Simulation summary

single Bi adatom at an A step (with a square microfacet) of Al(111) | DFT-PBEsol (remark: the same calculation in r2SCAN+rVV10 missed its lab check on metal adatoms) | E_ad at the lower side of the step edge (isolated-atom reference, negative = stable) -3.591 eV
single Fe adatom at a close-packed step of Ni(100) | RPBE (remark: the same calculation in r2SCAN+rVV10 missed its lab check on metal adatoms) | E_ad at the lower side of the step edge (isolated-atom reference, negative = stable) -4.227 eV